{"compound": "SrCu", "space_group": "P63/mmc, #194", "system": "r2SCAN-optimized geometry", "method": "DFT-r2SCAN", "remark": "without dispersion, so weakly bound layers or chains may lie too far apart", "ballistic conductance per area (across the (0001) plane) [×10¹⁵ S/m²]": 0.337, "ballistic conductance per area (across the (10-10) plane) [×10¹⁵ S/m²]": 0.366, "ballistic conductance per area (across the (11-20) plane) [×10¹⁵ S/m²]": 0.363, "ballistic conductance per area (across the (10-11) plane) [×10¹⁵ S/m²]": 0.373}
{"compound": "alpha-Al2O3", "space_group": "R-3c", "system": "Pd on Al's site, charge +1, no free-carrier scattering, 1e20 defects/cm³, averaged over directions", "method": "PBEsol (partly with r2SCAN force constants) + T-matrix and Boltzmann transport", "remark": "the same calculation in r2SCAN missed its lab check on dopants that give free carriers", "lattice thermal conductivity at 300 K (with only the defect's mass change) [W/(m K)]": 28.8}